| formula | system | method | remark | result |
|---|---|---|---|---|
| Mo (110), bare | reaction Mo(CO)6 → Mo(CO)5* + CO* at a full inhibitor layer of butanoic acid (bound by nPrCOOH → C4H7O* + O* + ½ H2; 3.9 per nm²), 1.54 nm² cell | r2SCAN+rVV10 | an unconfirmed saddle; the inhibitors move aside, over an unknown barrier | shorter of the two reacting Mo-C distances at the TS 2.28 Å; reacting Mo-C distance at the transition state (longer of two) 2.78 Å |
| W (110), bare | reaction Mo(CO)6 → Mo(CO)5* + CO* at a full inhibitor layer of trimethylamine (bound by NMe3 → C3H8N* + ½ H2; 3.4 per nm²), 1.48 nm² cell | r2SCAN+rVV10 | other bonds change too; the inhibitors move aside, over an unknown barrier | reacting Mo-C distance at the transition state 2.63 Å; reacting Mo-W distance at the transition state 2.77 Å; reacting C-W distance at the transition state 2.20 Å |